Formula, Space group, lab value, Theory, Result
K2HfF6, P-3m1, K2HfF6 (C2/c): density = 4.76 g/cm³, DFT-r2SCAN, density 4.38 g/cm³; energy above competing phases 25 meV/atom; cohesive energy 5.17 eV/atom
SrPb₃Se₄, Pm3̄m, -, r²SCAN+rVV10, density 7.26 g/cm³; energy above competing phases -2 meV/atom; cohesive energy 3.86 eV/atom
Sc₃TiVSi₅, Ama2, -, DFT-PBE, density 3.79 g/cm³; energy above competing phases 66 meV/atom; cohesive energy 5.29 eV/atom; states at Fermi level 0.52 per eV per atom
Tl₂SnBr₆, Fm3̄m, -, r²SCAN+rVV10, density 5.95 g/cm³; energy above competing phases 6 meV/atom; cohesive energy 2.79 eV/atom
KBF4, P6222, "KBF4 (avogadrite, Pnma): density = 2.5 g/cm³", DFT-PBE, density 1.81 g/cm³; energy above competing phases 8 meV/atom; cohesive energy 4.98 eV/atom
VNiSb₂, P3̄m1, -, r²SCAN+rVV10, density 7.77 g/cm³; cohesive energy 4.06 eV/atom; states at Fermi level 0.66 per eV per atom
Cs₂Hg(SeO₃)₂, R3̄m, -, DFT-r2SCAN, density 5.67 g/cm³; energy above competing phases 23 meV/atom; cohesive energy 3.38 eV/atom
BiMn7O12, Cm, -, r²SCAN+U, density 6.21 g/cm³; energy above competing phases 32 meV/atom; states at Fermi level 0.13 per eV per atom